- zircon-type HfSiO₄, Sn dopant on a Hf site (SnHf), overall spin moment 0 μB when the defect charge is 0, 1 μB when it is -1: HSE06 (remark: one charge is never the lowest (negative U); such energies were too low in their lab check) vertical emission energy for radiative electron capture at charge state 0 0.63 eV, optical ionization energy (vertical) for electron detrapping from charge -1 3.45 eV, vertical optical emission energy, defect to valence band, charge -1 before capture 3.79 eV, E_abs for hole photoemission to the valence band from q = 0 (vertical) 6.62 eV
- reaction Ti(C6H6)2* → Ti(cyclo[CCHCHCHCHCH])(C6H6)* + H* on N/Ti-terminated TiN(100): harmonic transition-state theory on rev-vdW-DF2 (remark: this method missed its lab check on barriers; the barrier may be too low, as DFT didn't follow the whole path) log10 of the forward rate constant in s⁻¹ at 200 °C 2.9, log10 of the forward rate constant in s⁻¹ at 300 °C 4.6, log10 of the forward rate constant in s⁻¹ at 400 °C 5.8, log10 kb (s⁻¹ per site, unit coverages) at 300 °C 4.2, log10 of the fraction of gas-phase collisions with the surface that lead to reaction at 300 °C -4.5
- (Sr, Sn) co-doped layered hexagonal GaN with 16.7% Sr and 16.7% Sn on the cation sites, layers held flat, no applied stress, one SQS realization with cell contents Ga₃₂Sr₈Sn₈N₄₈: HSE06 on r²SCAN+rVV10 geometries (remark: this method missed its lab check) theoretical VBM–CBM gap (counting any defect levels) 1.35 eV
- BN, primary knock-on nitrogen atom, hexagonal BN structure, atom with 3 B neighbours, 192 atoms at 0 K, lattice from r2SCAN+rVV10, recoil direction [0.16 -1 0.84 0.47] (60° from a bond), passing 1.0 Å from the N atom 4.2 Å along the path, one run with a 24.8 eV recoil: r2SCAN (remark: not checked against measurements) stored energy E_stored of the displacement damage after structural relaxation 10.91 eV
- N₂ adsorbed on (111)-oriented iridium after prior adsorption of 1.9 C₅H₅ groups per nm², periodic surface cell of 1.61 square nanometres: rev-vdW-DF2 (remark: this method missed its lab check on clean surfaces; the layer has a lower arrangement that the search missed; the clean surface's cell may differ in width) adsorption energy relative to that on the clean surface (positive = destabilized) 0.01 eV
- sapphire (Al₂O₃), Ni at an interstitial site (Niᵢ), overall spin moment 1 μB when the defect charge is -1, 0 μB when it is -2: HSE06 (remark: one charge is never the lowest (negative U); one vibration describes it poorly; such barriers missed their lab check, and real ones can be far lower) classical barrier for electron capture at charge state -1 (configuration-coordinate diagram) 0.13 eV
- Ru(acac)3* → Ru(acac)2* + acac* on O-precovered Ru(0001) (5.0 O/nm²), 1.59 nm² cell, acac: acetylacetonate: RPBE//rev-vdW-DF2 (remark: the barrier may be far too high, as the path may not begin at the reactant's lowest pose; DFT didn't follow the whole path; the clean surface's value is doubtful) coverage-induced shift of the transition-state energy from its clean-surface value, both relative to the gas phase 1.54 eV
- MoP in P-6m2, dissolved Mg, rich limits set by the pure elements or spontaneous vacancies, ignoring other compounds: r2SCAN (remark: this method missed its lab check; this route is in doubt) activation energy for Mo-vacancy-mediated diffusion at equilibrium under Mo-rich conditions, referenced to the most stable site 6.03 eV, equilibrium activation energy Q for diffusion via Mo vacancies in the P-rich limit, measured from its lowest-energy site 4.62 eV
- stibnite Sb2S3 in Pnma, interstitial Ni: DD-RSH-CAM (remark: this charge state isn't settled) nearest-neighbour Ni–S distance, charge state +3 2.38 Å, nearest-neighbour Ni–S distance, charge state +2 2.36 Å, nearest-neighbour Ni–S distance, charge state +1 2.29 Å, nearest-neighbour Ni–S distance, charge state -1 2.33 Å
- monoclinic HfO₂, N–Nb defect pair (Nᵢ–Nb_Hf), charge +1, spin 1/2, about C1 symmetry, nucleus: O with 3 Hf at 2.05 to 2.08 Å and 1 O at 2.36 Å, 3.17 Å from the atom with the most spin: r²SCAN on HSE06 geometries (remark: this charge is never the stable one; in a test radical the isotropic part was over 25% off the all-electron value) ¹⁷O hyperfine coupling (Axx + Ayy + Azz)/3 -12.2 MHz, anisotropic ¹⁷O hyperfine coupling constant b (A∥ = a + 2b) -7.03 MHz
- bare (101̄0)-oriented GaN surface, ordered monolayer of the phosphonic acid C12H11O3P (R-PO(OH)2 → RPO3H* + H*, R = biphenyl-4-yl, H* on a surface anion), 2.43 molecules/nm², 2 per cell: rev-vdW-DF2 (remark: protons moved, so the layer isn't quite the equation's product) average number of bonds to the surface 2 per molecule, average O–Ga bond length (molecule–surface) 1.85 Å
- F on O's site in amorphous In-Ga-Zn oxide (In:Ga:Zn = 1:4:1), at an O site originally bonded to Ga at 1.81 Å, Ga at 1.87 Å, Zn at 1.94 Å: HSE06 (remark: a learned potential made the glass; not checked against measurements; one site in one model) Fermi level, counted upwards from the conduction band minimum, at which the ion takes two electrons and parts into a neutral O vacancy and a distant ion (charge +1) 0.25 eV
- pristine Pt(111), N atom (bonded to 2 C and Si, and to Pt of the surface; one of 2 alike) of intact adsorbed SiMe2(NMe2)2, surface coverage 0.94 nm⁻²: RPBE ΔSCF on r²SCAN+rVV10 geometries (remark: not checked against measurements) N 1s CLS (reference: N bonded to 2 C and Si in gaseous BDMADMS, adsorbate-free surface WF added) 1.30 eV
- Co in P6₃/mmc, #194, under (112̄2)[1̄1̄23] shear, all other stress components relaxed: PBEsol min. Co-Co distance at max. stress (neighbors defined at zero strain) 2.36 Å, max. Co-Co interatomic distance at max. stress (zero-strain neighbor list) 2.66 Å
- H in place of one Ir atom 0.8 Å below the Si-terminated IrSi(011) surface, axes b < a < c, H sits at the side of the vacancy, whose formation is included: rev-vdW-DF2 (remark: this method missed its lab check on pure metals; metastable, as the impurity lies lower away from the site) defect formation energy of substitutional H at Ir site, referenced to gaseous ½ H₂ and elemental solid Ir 1.06 eV, segregation energy ΔE_seg referenced to a like site 3.5 Å beneath the surface (negative values favour this site) -0.46 eV
- OH/H-terminated Ge(100)-(2×1) (one of each per dimer, all OH on the same side of the dimer row), Si atom (in ClH2Si; bonded to 2 H and Cl, and to O of the surface) of the adsorbed product of the step O-H* + SiH2Cl2 → O-SiH2Cl* + HCl, surface coverage 0.78 nm⁻²: r²SCAN+rVV10 (remark: the product may have lower forms) min. Si-H bond distance 1.47 Å, length of the longest silicon–hydrogen bond 1.48 Å, Si–Cl bond length 2.09 Å, Si–O(surf) bond length 1.61 Å, height relative to the topmost heavy atom of the surface before adsorption 0.7 Å